Computed values

vacuum-separated Hf0.5Zr0.5O2 (-111) slab containing 6 cation layers and constructed from the monoclinic structure (space group P21/c), Hf and Zr in alternate planes, bare, doped with 1 La for Hf and 1 F for O per 44 Å² cell, dopants in the middle layers; r2SCAN+rVV10 (remark: not checked against measurements); shortest distance from La to F 2.41 Å; mean change in the bond vectors far from the dopants 0.03 Å